Calculated properties

Compound  Symmetry  Method  Result
Au2ScO4  C2/c  r2SCAN  valence-band hole effective mass at an angle of 8° to c 3.1 mₑ; mh* (∥ b) 3.3 mₑ; effective hole mass along a direction tilted 8° from the normal to the b–c plane 14 mₑ
Ti3TlC  Pm-3m  r2SCAN  titanium 3d occupation number per atom 2.8; centre of gravity of the occupied Ti 3d states with respect to the Fermi energy -2.11 eV; thallium 6s occupation number per atom 1.3; centre of gravity of the occupied Tl 6s states with respect to the Fermi energy -7.96 eV; thallium 6p occupation number per atom 2.7; centre of gravity of the occupied Tl 6p states with respect to the Fermi energy -2.59 eV
KLiNbBr6  C2/c  r2SCAN+rVV10  shortest Nb–Br distance 2.57 Å; shortest Li–Br distance 2.65 Å; shortest K–Br distance 3.20 Å
BaAu2BiSb  P21/m  r2SCAN+rVV10  ΔEf -0.60 eV per atom